Simulation summary

## Ni<sub>2</sub>Ge<sub>3</sub>O<sub>8</sub> [R-3m]
r2SCAN+U results
largest atomic moment: 1.69 μB
magnetisation: 0.00 T
lead of parallel spins over the best other order: -85 meV per magnetic atom

## D019 YAl3 [P63/mmc], wavelength: 633, thickness: 10
r²SCAN results
least plasma energy over polarisations: 3.61 eV
ratio of the second-greatest to the greatest of the three principal plasma energies: 0.63
reflectance at 633 nm: 57 %
plasmonic quality −ε1/ε2 at 633 nm: 0.00
lightness L*: 81
redness a*: -1

## Bi2TiO5 [Cmc21]
DD-r2SCANH with spin-orbit coupling results
excess of the least direct gap over the band gap by DD-r2SCANH: 0.02 eV

## MgSc<sub>2</sub>O<sub>4</sub> [Fd-3m]
HSE results
formation energy: -3.4 eV per atom

## LaTe<sub>3</sub> [Cmcm]
optB86b-vdW results
net magnetic moment: 0.0 μB per atom

## melilite-type Er<sub>2</sub>Be<sub>2</sub>GeO<sub>7</sub>(2 1 1)
r²SCAN results
remark: may be polar
surface energy: 1.6 J/m²

## ordered Ga<sub>0.5</sub>Al<sub>0.5</sub>Sb [R3m]
HSE06, on the structure from r2SCAN+rVV10, of the electrons alone, at long wavelengths results
birefringence in HSE06: 0.023
refractive index in HSE06: 3.426

## Y<sub>5</sub>AlS<sub>4</sub> [I4/m]
r²SCAN results
shear modulus: 52 GPa
Young's modulus: 129 GPa

## Ba<sub>9</sub>Nb<sub>2</sub>O(CN<sub>2</sub>)N<sub>8</sub> [P-1]
r2SCAN's bands fitted to HSE06's (with spin-orbit coupling) results
band gap of the bands used, in HSE06 with spin-orbit coupling: 2.74 eV

## CaAs<sub>2</sub>P [P-1]
r2SCAN+rVV10 results
volume: 22 Å³ per atom

## ordered Zr<sub>4.5</sub>Ti<sub>0.5</sub>In [P4/mmm]
isotropic Eliashberg theory in PBEsol results
superconducting temperature by isotropic Eliashberg theory: 4.1 K

## KNaO [P4/nmm]
r²SCAN results
net magnetic moment: 0.0 μB per atom

## HfSnO<sub>4</sub> [Cmmm]
r2SCANh results
theoretical least direct gap: 4.01 eV
theoretical band gap with spin-orbit coupling: 4.02 eV
density: 8.15 g/cm³
energy above competing phases: 27 meV/atom

## La2GaP [Cmcm]
r²SCAN results
formation energy: -1.2 eV per atom

## NbMo<sub>4</sub>(3 1 0) [C2/m]
r²SCAN results
work function: 4.3 eV

## Fe<sub>5</sub>Al<sub>6</sub>(0 0 1) [Immm]
r²SCAN results
work function: 4.4 eV

## NiInF<sub>6</sub> [P-1]
r2SCAN with the gap of HSE06, with independent particles results
film's extinction coefficient k at 193 nm: 0.25
film's refractive index n at 193 nm: 1.76

## NaY<sub>2</sub>Te<sub>3</sub> [Immm]
r²SCAN results
bulk modulus: 47 GPa

## cubic pyrochlore Cd<sub>2</sub>Nb<sub>2</sub>O<sub>7</sub>(1 1 1)
r²SCAN results
surface energy: 1.2 J/m²

## Cu2Te3 [Pmma], (010) surface
r²SCAN results
work function: 4.9 eV

## Sc<sub>4</sub>ZnAl<sub>3</sub>(10-17) [R-3m]
r²SCAN results
surface energy: 1.6 J/m²

## Cu<sub>2</sub>MgSiSe<sub>4</sub> [I-42m]
strained cells' stresses (r2SCAN) results
longitudinal modulus, as AMSET was given it: 102 GPa

## Pr2O2(CO3) [Fmm2], (111) surface
r²SCAN results
surface energy: 0.9 J/m²

## W5Mo3 [P4/mmm]
r²SCAN results
phonon-limited resistivity at 300 K along the best direction in r2SCAN: 5.65 μΩ cm

## K3Se2S [P-62m]
r²SCAN results
net magnetic moment: 0.0 μB per atom

## Nb3WSe8 [Pm]
anisotropic Eliashberg theory in PBEsol results
superconducting temperature by anisotropic Eliashberg theory: 16.6 K

## CaH4P2O8 [P-1]
r2SCAN+rVV10 results
shear modulus: 31 GPa
Young's modulus: 78 GPa

## YRhGa3Ge [Cmcm]
r²SCAN results
volume: 18 Å³ per atom

## weberite-type Sm<sub>3</sub>TaO<sub>7</sub> [C222<sub>1</sub>]
r2SCAN, static, by perturbation theory results
largest static d for like polarisations: 0.18 pm/V
powder-averaged static d: 0.13 pm/V

## Mg<sub>2</sub>SnGeN<sub>4</sub> [Pc], temperature: 300, grain: 20
Boltzmann equation in the hybrid HSE06 results
mean lattice thermal conductivity at 300 K by the Boltzmann equation in HSE06: 45.47 W/(m K)
lattice thermal conductivity in its worst direction at 300 K by the Boltzmann equation in HSE06: 42.46 W/(m K)
ratio of the best direction's lattice thermal conductivity to the worst's at 300 K by the Boltzmann equation in HSE06: 1.13
mean width of the phonons, as a share of their frequency, at 300 K by the Boltzmann equation in HSE06: 0.42 %
share of the lattice thermal conductivity that is tunnelling between modes at 300 K by the Boltzmann equation in HSE06: 0.29 %
mean lattice thermal conductivity in HSE06 at 300 K in grains of 20 nm: 6 W/(m K)

## CaNb<sub>6</sub>Sn<sub>6</sub> [P6/mmm]
r2SCAN+rVV10 results
volume: 21 Å³ per atom

## HfTeO<sub>5</sub>(1 0 -2) [C2/c]
r2SCAN+rVV10 results
surface energy: 1.3 J/m²